Computed values

crystal & symmetry & case & theory & result \\
\hline
CuSi2P3 & Imm2 & under 9 GPa & DFT (PBEsol) & lowest zone-center optical phonon frequency (negative if imaginary) 60.32 cm^-1; average lattice thermal conductivity at 300 K 21.86 W/(m K); directionally averaged lattice thermal conductivity at 300 K without isotope scattering 22.22 W/(m K) \\
SrMgS2O8 & P-3m1 & - & r2SCAN meta-GGA & lowest zone-center optical phonon frequency (negative if imaginary) -69.26 cm^-1 \\
Pb2Sb2O4BrCl & Amm2 & -0.8% uniaxial strain along [001] & DFT (PBEsol) & lowest zone-center optical phonon frequency (negative if imaginary) 59.84 cm^-1; mean electronic dielectric constant ε∞ 6.239; isotropically averaged refractive index n(λ → ∞) 2.498 \\
Sc3InB4 & Pmmm & - & HSE06 hybrid DFT & lowest zone-center optical phonon frequency (negative if imaginary) 134.8 cm^-1 \\
Ta2MoN3 & R32 & uniaxial strain ε = -1% along [0001] & DFT (PBEsol) & lowest zone-center optical phonon frequency (negative if imaginary) 203.4 cm^-1 \\
V3Cu & Cmmm & - & DFT-LDA & lowest zone-center optical phonon frequency (negative if imaginary) 95.43 cm^-1 \\
PdCuZn2 & P4/mmm & - & PET-OMAD-S (machine-learned potential) & lowest zone-center optical phonon frequency (negative if imaginary) 131.2 cm^-1 \\
AgBSe2 & I-42d & - & DFT (PBEsol) & lowest zone-center optical phonon frequency (negative if imaginary) 22.41 cm^-1; mean electronic dielectric constant ε∞ 9.406; isotropically averaged refractive index n(λ → ∞) 3.067 \\
scandium(III) sulfide & P21/m & - & r2SCAN meta-GGA & lowest zone-center optical phonon frequency (negative if imaginary) 75.80 cm^-1; average lattice thermal conductivity at 300 K 4.758 W/(m K); directionally averaged lattice thermal conductivity at 300 K without isotope scattering 4.772 W/(m K) \\
BaLu2S4 & Fd-3m & - & MACE-MPA-0 (machine-learned potential) & lowest zone-center optical phonon frequency (negative if imaginary) 42.35 cm^-1 \\
InAlSb2 & R3m & - & DFT-LDA & lowest zone-center optical phonon frequency (negative if imaginary) 30.01 cm^-1 \\
In4AsSb3 & Pmm2 & -1% biaxial strain in the (001) plane & PET-OMat-S (machine-learned potential) & lowest zone-center optical phonon frequency (negative if imaginary) 30.72 cm^-1 \\
Ir3Si & P4/mmm & - & MACE-MPA-0 (machine-learned potential) & lowest zone-center optical phonon frequency (negative if imaginary) 63.17 cm^-1 \\
ordered Zr0.5Ti1.5Ge & I4mm & - & PET-MAD-S 1.6 (machine-learned potential) & lowest zone-center optical phonon frequency (negative if imaginary) 107.7 cm^-1 \\
ordered Mg0.5Zn0.5S & R3m & - & DFT (PBEsol) & lowest zone-center optical phonon frequency (negative if imaginary) 72.15 cm^-1; average lattice thermal conductivity at 300 K 15.23 W/(m K); lattice thermal conductivity κ⊥ (normal to c) at 300 K 16.43 W/(m K); directionally averaged lattice thermal conductivity at 300 K without isotope scattering 15.85 W/(m K) \\
MoPt3 & Pm-3m & - & r2SCAN meta-GGA & lowest zone-center optical phonon frequency (negative if imaginary) 110.2 cm^-1 \\
Ba2CaS3 & Immm & - & DFT (PBEsol) & lowest zone-center optical phonon frequency (negative if imaginary) 65.33 cm^-1 \\
MgHg3S2Te2 & Pm & - & r2SCAN meta-GGA & lowest zone-center optical phonon frequency (negative if imaginary) 12.44 cm^-1 \\
CsRbMg2Sb2 & P4mm & - & DFT (PBEsol) & lowest zone-center optical phonon frequency (negative if imaginary) 56.68 cm^-1 \\
Al5N3As2 & Cm & - & DFT (PBEsol) & lowest zone-center optical phonon frequency (negative if imaginary) 81.90 cm^-1 \\
Zn4SeTe3 & P3m1 & - & DFT (PBEsol) & lowest zone-center optical phonon frequency (negative if imaginary) 33.85 cm^-1 \\
CsI2 & C2/m & - & DFT (PBEsol) & lowest zone-center optical phonon frequency (negative if imaginary) 11.97 cm^-1 \\
TePBr & P3m1 & - & r2SCAN+D3(BJ) & lowest zone-center optical phonon frequency (negative if imaginary) 76.43 cm^-1; average lattice thermal conductivity at 300 K 3.065 W/(m K); lattice thermal conductivity κ⊥ (normal to c) at 300 K 4.144 W/(m K); lattice thermal conductivity in the c direction at 300 K 0.908 W/(m K); directionally averaged lattice thermal conductivity at 300 K without isotope scattering 3.092 W/(m K) \\
SnGe2 & Imm2 & - & r2SCAN meta-GGA & lowest zone-center optical phonon frequency (negative if imaginary) 59.77 cm^-1 \\
NiSiO3 & R-3 & - & DFT (PBEsol) & lowest zone-center optical phonon frequency (negative if imaginary) 200.9 cm^-1 \\
CaFe2Si2 & I4/mmm & uniaxial strain ε = +1% along [100] & r2SCAN meta-GGA & lowest zone-center optical phonon frequency (negative if imaginary) 163.3 cm^-1 \\
LaScS2 & R-3m & - & r2SCAN meta-GGA & lowest zone-center optical phonon frequency (negative if imaginary) 114.5 cm^-1; phonon-induced electrical resistivity parallel to the basal plane at 300 K 22.72 μΩ·cm; phonon-limited resistivity along the c axis at 300 K 20.70 μΩ·cm; λ 0.427; electron MFP at 300 K 6.181 nm \\
W2Co3Cu & R-3m & cell parameters taken from Nb2Co3Cu & SevenNet-l3i5 (machine-learned potential) & lowest zone-center optical phonon frequency (negative if imaginary) -69.55 cm^-1 \\
Ca2AgCuAs2 & P-6m2 & cell parameters taken from Sr2AgCuAs2 & DFT (PBEsol) & lowest zone-center optical phonon frequency (negative if imaginary) 41.43 cm^-1 \\
TaTiN2 & Cmc21 & - & PET-OMat-S (machine-learned potential) & lowest zone-center optical phonon frequency (negative if imaginary) 174.4 cm^-1 \\
InGa3PSb3 & P3m1 & uniaxial strain ε = -1% along [1-100] & DFT (PBEsol) & lowest zone-center optical phonon frequency (negative if imaginary) 29.19 cm^-1 \\
Co2TiAl & P4/mmm & - & DFT (PBEsol) & lowest zone-center optical phonon frequency (negative if imaginary) 183.9 cm^-1 \\